Calculated properties

According to LDA on r2SCAN+rVV10 geometries, an Ir(110)/m-HfO2(001) (P21/c)/Ir(110) capacitor under short-circuit boundary conditions (8 cation planes, clamped to the polar-phase lattice, diad axis a along the polar phase's long axis, fcc iridium electrodes lattice-matched to the film, ideally abrupt, monodomain) (remark: not checked against measurements) has a ΔE vs. the same capacitor with a polar film of -31 meV per formula unit and an interfacial and field component of the energy relative to the capacitor with a polar film of 0.14 J m-2.
At the PBEsol with a finer k-mesh on r2SCAN+rVV10 geometries level, a shorted capacitor of tetragonal (P42/nmc) Hf0.5Zr0.5O2 (100) between O-ended IrO2(100) electrodes (8 cation planes thick, ordered alloy, clamped to the polar phase's lattice, pseudocubic indices, fourfold axis in the plane along the polar phase's long axis, rutile IrO2 strained to fit the film, abrupt single-domain model) (remark: not checked against measurements; an electrode reconstructed; the reference film became distorted at an interface) shows a ΔE vs. the same capacitor with a polar film of -16 meV per formula unit.
At the PBEsol with a finer k-mesh on r2SCAN+rVV10 geometries level, a shorted capacitor of monoclinic (P21/c) Hf0.5Zr0.5O2 (001) between RuAl(110) electrodes (8 cation planes thick, ordered alloy, clamped to the polar phase's lattice, twofold axis a along the polar phase's long axis, CsCl-type RuAl strained to fit the film, abrupt single-domain model) (remark: not checked against measurements) shows a ΔE vs. the same capacitor with a polar film of -36 meV per formula unit.
According to spin-polarized r2SCAN+rVV10 on geometries relaxed without spin, a shorted capacitor of tetragonal (P42/nmc) HfO2 (100) between RuAl(110) electrodes (8 cation planes thick, clamped to the polar phase's lattice, pseudocubic indices, fourfold axis in the plane along the polar phase's long axis, CsCl-type RuAl strained to fit the film, abrupt single-domain model) (remark: not checked against measurements; the film's middle turned polar) has a ΔE vs. the same capacitor with a polar film of 23 meV per formula unit.
According to PBEsol with a finer k-mesh on r2SCAN+rVV10 geometries, a shorted capacitor of tetragonal (P42/nmc) Hf0.5Zr0.5O2 (100) between O-ended RuO2(100) electrodes (8 cation planes thick, ordered alloy, clamped to the polar phase's lattice, pseudocubic indices, fourfold axis in the plane along the polar phase's long axis, rutile RuO2 strained to fit the film, abrupt single-domain model) (remark: not checked against measurements; an electrode reconstructed; an energy is sensitive to spin; the reference film became distorted at an interface) has a ΔE vs. the same capacitor with a polar film of -8 meV per formula unit.